Calculated properties

According to ωB97M-V//r2SCAN+rVV10 with a CCSD(T) cluster correction, the reaction O-Zr(NMe2)3* + NH3 → O-Zr(NH2)(NMe2)2* + HNMe2 (co-reactant's ligand exchange; following O-H* + Zr(NMe2)4 → O-Zr(NMe2)3* + HNMe2; the grafted Zr is bonded to one O and one OH of the surface) on hydroxylated α-cristobalite SiO2(101) with 4.9 single silanols per nm² (1.63 nm² surface cell) (remark: not checked against measurements) has an adsorption energy before reaction (negative if bound) of -0.79 eV.

According to RPBE//r2SCAN+rVV10, the etch step (*Si)3SiCl + HF(g) → (*Si)3SiF + HCl(g) (HF replacing Cl) on (111)-oriented silicon in which every top surface atom carries one Cl atom (1.15 nm² surface cell) (remark: not checked against measurements) has an adsorption energy before reaction (negative if bound) of 0.01 eV, a reaction energy (from the separated reactants to the separated products) of -0.36 eV, a reaction energy (from the separated reactants to the adsorbed products, before desorption) of -0.36 eV and a desorption energy of the gaseous product of 0.01 eV.